Calculated properties

DFT-r2SCAN predicts that a complex of H in an interstitial position and an O self-interstitial (H_i–O_i) in orthorhombic hafnium dioxide (HfO2) (Pca21) (charge -3, C1 symmetry, atom: the defect's O, with 3 Hf, 4 O and 1 H as neighbours) has a largest eigenvalue of the on-site force-constant matrix (all other atoms held fixed) of 26.7 eV/Å², a second-largest eigenvalue of the single-atom Hessian (all other atoms frozen) of 21.6 eV/Å² and an on-site force constant along the softest direction (all other atoms fixed) of 12.7 eV/Å².